First-principles data

| Crystal | Space group | System | Method | Result | experimental value |
|---|---|---|---|---|---|
| LiSr2NaCl6 | R3 | - | r²SCAN | computed smallest direct gap 6.106 eV | - |
| ordered Si0.5Ge0.5 | I2_12_12_1 | - | r²SCAN | computed smallest direct gap 0.902 eV | - |
| BeCdSSe | Pmn2_1 | under biaxial strain of +2.4% in the (001) plane, other dimensions fixed | PBEsol+D3(BJ) | computed smallest direct gap 1.726 eV | - |
| brownmillerite-type In2Sr2O5 | - | under biaxial strain of +2.4% in the (100) plane, other dimensions fixed | mBJ | computed smallest direct gap 2.662 eV | - |
| beryllium telluride (BeTe) | F-43m | (111) biaxial strain, ε = +1.5% | DD-PBE0 | computed smallest direct gap 4.178 eV | unstrained BeTe (zinc blende, F-43m): smallest direct gap = 4.1 eV (300 K, optical reflection) |
| stannite SnHgCu2Se4 | - | - | HISS | computed smallest direct gap 0.665 eV | band gap = 0.17 eV (tetragonal) |
| CaAg2S2 | P-3m1 | - | M08-SO | computed smallest direct gap 3.845 eV | - |
| Sr4AsI5 | C2/m | - | r²SCAN | computed smallest direct gap 2.313 eV | - |
| AlIrMnTa | F-43m | uniaxial strain ∥ [111]: +0.75% | LAK | computed smallest direct gap 0.981 eV | - |
| Na2SiSeO6 | R3 | under biaxial strain of +2.25% in the (11-20) plane, other dimensions fixed | HSE | computed smallest direct gap 4.964 eV; energy relative to the unstrained cell 7.307 meV/atom; mean in-plane stress, positive in tension 5.098 GPa | - |
| NaLa2TaS4O2 | P1 | - | HSE | computed smallest direct gap 2.473 eV | - |
| AlGe2Sb | I-42d | (001) biaxial strain, ε = +1.6% | HSE | computed smallest direct gap 0.664 eV; energy relative to the unstrained cell 4.279 meV/atom; mean in-plane stress, positive in tension 1.587 GPa | - |
| TaRb2CsTe4 | I-42m | - | evGW@r²SCAN | computed smallest direct gap 3.318 eV | - |
| Zr3GeO8 | I-42m | (110) biaxial strain, ε = -1% | DFT-LDA | computed smallest direct gap 4.116 eV | - |
| Zn3Mg2Se4Te | Imm2 | at a pressure of 2 GPa | HSE | computed smallest direct gap 2.448 eV | - |
| paraguanajuatite (bismuth selenide) | - | uniaxial strain ∥ [0001]: -4.5% | HSE06+D3(BJ) | computed smallest direct gap 0.360 eV | unstrained Bi2Se3 (tetradymite, R-3m): band gap = 0.27 eV (298 K) |